Calculated properties

r²SCAN+rVV10 predicts that rhombohedral SnIn2SrCl6 in R3 has a number of 3p electrons per chlorine atom in filled states of 5.5 and a barycentre of the filled part of the Cl 3p band referenced to the valence band edge Ev of -2.75 eV.
DFT-r2SCAN gives AuV3O9 in C2/c an electron mass 14° off the [10−1] direction of 1.1 m0, a b-axis electron effective mass of 1.3 m0 and an electron mass 9° off the [101] direction of 3.9 m0.
DFT-r2SCAN predicts that cubic Zn6CuPdBa2 in Fm-3m has a mean Bader charge on barium atoms of 1.17 e, a mean Bader charge on palladium atoms of -1.02 e, a mean Bader charge on copper atoms of -0.59 e and a mean Bader charge on zinc atoms of -0.12 e.
DFT-r2SCAN predicts that tetragonal Ru5Y2GeB2 in P4/mbm has an interband imaginary permittivity ε″ at 0.5 eV of 71, an interband imaginary permittivity ε″ at 0.75 eV of 46, an interband imaginary permittivity ε″ at 1 eV of 26, an interband imaginary permittivity ε″ at 1.25 eV of 20, an interband imaginary permittivity ε″ at 1.5 eV of 18 and an interband imaginary permittivity ε″ at 2 eV of 13.